Computed values

With r2SCAN+rVV10//rev-vdW-DF2, we obtain for the reaction AlH2(MeCp)* → AlH(MeCp)* + H* on Al-terminated D023-ZrAl3(110) (remark: this method puts whole depositions too far uphill) a reaction energy (each species adsorbed separately) of 0.25 eV.
Calculations on the reaction Si-OH + CH3OH → Si-OCH3 + H2O of one molecule with one Si-OH bond in a-SiO2 (1 OH per 6 Si, Si36O75H6 supercell) (min. found across such bonds) with rev-vdW-DF2 on r2SCAN+rVV10 geometries (remark: the same calculation in r2SCAN+rVV10 missed its lab check on reaction energies; the glass is a bond-switching model) yield a reaction energy (from the free gas and the empty glass, with the by-product removed to the gas, negative if favourable) of -0.19 eV.